{"compound": "β-gallium oxide", "system": "iron substitutional on gallium paired with a zinc substitutional on gallium, charge +1, spin 3/2, on the Ga site with 4 O at a mean 1.84 Å and the Ga site with 6 O at a mean 2.00 Å, about C1 symmetry, nucleus: Ga with 6 O at 1.91 to 2.11 Å, 3.09 Å from the atom with the most spin", "method": "r2SCAN on HSE06 geometries", "remark": "the ground state is unsure; the isotropic part lacks core polarization; in a test radical the isotropic part was over 25% off the all-electron value", "⁶⁹Ga isotropic hyperfine coupling [MHz]": 6.15, "⁶⁹Ga anisotropic hyperfine parameter b (A∥ = a + 2b) [MHz]": 1.06}
{"compound": "N vacancy near the interface of SiO2 on the polar faces of Al0.25Ga0.75N", "system": "0.7 Å into the Al0.25Ga0.75N from interface 2, the N face, (000-1), of Al0.25Ga0.75N against SiO2, at a site bonded to 1 Al + 2 Ga + 1 Si", "method": "DFT-HSE06", "remark": "one site in one model; the defect moves or rebonds away from this site; includes a wider rearrangement of the stack; this method missed its lab check", "+3/+1 CTL relative to the Al0.25Ga0.75N VBM [eV]": 1.36, "CTL (+3/+1) depth below the Al0.25Ga0.75N CBM [eV]": 2.36, "thermodynamic transition level ε(+3/+1) relative to the valence band maximum of amorphous SiO2 [eV]": 2.24, "CTL (+3/+1) depth below the a-SiO2 CBM [eV]": 5.24}
{"compound": "molybdenum mononitride", "space_group": "Pnma", "system": "sodium substitutional on molybdenum", "method": "PBEsol on r2SCAN geometries", "remark": "not checked against measurements; the perfect host can distort, which makes this less sure", "solution energy of Na relative to bulk Na and bulk Mo [eV]": 1.02}
{"compound": "Si2N2O", "space_group": "Cmc21", "system": "B on Si's site next to N on O's site, charge +1, spin 1/2, about C1 symmetry, nucleus: N with 3 Si at 1.66 to 1.75 Å, 2.99 Å from the atom with the most spin", "method": "DD-PBE0 on HSE06 geometries", "¹⁴N isotropic hyperfine coupling constant [MHz]": 1.44, "¹⁴N dipolar HFCC A_dip (A∥ = A_iso + 2A_dip) [MHz]": 0.80, "¹⁴N quadrupole coupling constant e²qQ/h [MHz]": -2.18, "net spin within the atom's Voronoi cell [electrons]": 0.012}
{"compound": "breaking of the Si-O bond in a cluster model of SiO2, SiF3-OSiH3, on reaction with HF2⁻ in the aqueous phase", "system": "2 extra explicit H2O, [etchant] = 1 M, associative pathway", "method": "LC-ωPBE-D3(BJ)/SMD//B3LYP-D4", "remark": "this method missed its lab check; the change with temperature is unreliable; rough, as its top isn't a saddle", "log10(k_Eyring/s⁻¹) per bond at 80 °C with 1 mol/L etchant": 7.0}
{"compound": "a-ZrO2", "system": "reaction Zr-O + H2S → Zr-SH + H-O of one molecule with one Zr-O bond, scission of a representative 2.04 Å bond, with 6 O around the attacked zirconium and 3 Zr around the leaving oxygen, whose other bonds lie 106° and 142° from it", "method": "r2SCAN+rVV10", "remark": "this method missed its lab check on reaction energies; a learned potential made the glass; other bonds change too; the search is unsure in glasses with a metal; the attacked bond doesn't fully break", "ΔE_rxn (vs. free molecule + empty glass, negative = favourable) [eV]": 1.49}
{"compound": "4H-silicon carbide", "system": "sulfur substitutional on carbon paired with a scandium substitutional on silicon, most favourable atomic arrangement for each defect charge", "method": "DFT-r2SCAN", "remark": "not checked against measurements", "lowest principal elastic dipole moment at charge +1 and EF = Ev (positive sign: defect expands the lattice) [eV]": 10.0, "median eigenvalue of Pij for q = +1 and EF = Ev (positive = lattice expansion) [eV]": 33.9, "largest principal value of the elastic dipole tensor in charge state +1 with the Fermi level at the VBM (positive for lattice expansion) [eV]": 33.9}
{"compound": "alpha-cristobalite SiO2 (101) surface carrying 4.9 × 10¹⁴ single silanols/cm²", "system": "band of the bend of OH bonded to Si (mixed with the motion of the slab's own bonds; one mode per cell) at the reacting site before the step O-HfCl3* + H → O-HfCl2* + HCl (earlier: HfCl4 binds at O-H and loses Cl as HCl), simulation cell of 1.6 nm²", "method": "rev-vdW-DF2", "remark": "such values missed their lab check in r2SCAN+rVV10; less sure, as it couples to atoms that were held", "harmonic frequency [cm^-1]": 843}